Calculated properties

| formula | system | functional | remark | result |
|---|---|---|---|---|
| amorphous HfO2 with 6.7 OH/nm² | HfCl4 adsorbed on a full inhibitor layer of 1,2-ethanedithiol (bound by ethanedithiol + OH* → C2H5S2* + H2O; 3.3 per nm²), 1.19 nm² cell | transition-state theory on r2SCAN+rVV10 | not checked against measurements; one patch of a glass that a learned potential made; with estimated vibrations | Arrhenius activation energy of molecular desorption (250 °C) 1.13 eV; log10 of the prefactor of molecular desorption in s⁻¹ (250 °C) 18.2; log10 of the rate constant of molecular desorption in s⁻¹ (150 °C) 4.8; log10 of the rate constant of molecular desorption in s⁻¹ (250 °C) 7.4; log10 of the rate constant of molecular desorption in s⁻¹ (350 °C) 9.1 |
| a-SiO2 substrate with 4.1 Si-CH3 sites per square nanometre | bis(ethylbenzene)molybdenum adsorbed, 1.45 nm² cell | transition-state theory on r2SCAN+rVV10 | not checked against measurements; one patch of a glass that a learned potential made; the slab may have a lower form | Arrhenius activation energy of molecular desorption (250 °C) 0.59 eV; log10 of the prefactor of molecular desorption in s⁻¹ (250 °C) 17.9; log10 of the rate constant of molecular desorption in s⁻¹ (150 °C) 10.9; log10 of the rate constant of molecular desorption in s⁻¹ (250 °C) 12.2 |
| TiN (100), bare | MoOCl4 adsorbed on a full inhibitor layer of 3-hexyne (bound by hexyne → C6H9* + ½ H2; 2.8 per nm²), less one molecule per cell,, 1.78 nm² cell | transition-state theory on optB88-vdW//r2SCAN+rVV10 | not checked against measurements; its electronic state is in doubt; with estimated vibrations | Arrhenius activation energy of molecular desorption (400 °C) 4.61 eV; log10 of the rate constant of molecular desorption in s⁻¹ (250 °C) -25.6; log10 of the rate constant of molecular desorption in s⁻¹ (400 °C) -15.6; log10 of the rate constant of molecular desorption in s⁻¹ (550 °C) -9.4 |